First-principles data

PBEsol gives Na2ThAg2Se4 (C2/m) a theoretical band gap Eg of 0.97 eV. GLLB-SC predicts that Ba2CaB2Se5S (P1) has a theoretical band gap Eg of 3.44 eV. optB86b-vdW gives the ScZr₂N₃(101̄0) surface (P3̄m1, trigonal) (film 11.1 angstroms in thickness) a theoretical band gap Eg of 0.00 eV. PBEsol gives the Hf₂N₂Se(112̄0) surface (P6₃/mmc, hexagonal) (film 3.6 angstroms in thickness) a theoretical band gap Eg of 1.00 eV.